{"formula": "IrPt8Zn2Al", "sg": "P4/mmm", "case": "(113) surface", "xc": "r2SCAN", "adsorption energy of intact H2O (r²SCAN) [eV]": -0.56}
{"formula": "trigonal Ta6Au5C4", "sg": "P-3m1", "case": "(0001) surface plane", "xc": "r2SCAN", "adsorption energy of intact H2O (r²SCAN) [eV]": -0.31}
{"formula": "trigonal Hf3GaB3Bi2", "sg": "P321", "case": "(0001) surface plane", "xc": "r2SCAN", "adsorption energy of intact H2O (r²SCAN) [eV]": -0.14}
{"formula": "tetragonal TiMo2Au", "sg": "P42/mmc", "case": "(001) surface plane", "xc": "r2SCAN", "adsorption energy of intact H2O (r²SCAN) [eV]": -1.09}